Computed values

The (2 1 1) surface plane of garnet-type La3Lu2Ga3O12 was studied in r²SCAN (remark: may be polar), where its surface energy equals 1.6 J/m2.

The (1 1 2) surface plane of Zr4MnCu (I422) was studied in r²SCAN, where its surface energy equals 1.7 J/m2.

Within r2SCAN+rVV10, the (2 0 1) surface plane of BST50 (P4/mmm) is found to have a surface energy of 1.4 J/m2.

The (1 -1 0) surface plane of Sr2La8TiSi5O26 (P1) was studied in r²SCAN, where its surface energy equals 1.1 J/m2.

Within r²SCAN, the (11-21) surface plane of CaCu5-type YCu5 (P6/mmm) is found to have a surface energy of 1.5 J/m2.

Within r²SCAN, the (1 1 0) surface plane of Zr4Zn2S (Fd-3m) is found to have a surface energy of 1.5 J/m2.

Within r2SCAN+rVV10, the (100) surface of TaNi5 (C2/m) (no spin) is found to have a surface energy of 3.0 J/m2.

The (0 0 1) surface plane of NiTi2O5 (Cmcm) was studied in r²SCAN, where its surface energy equals 1.0 J/m2.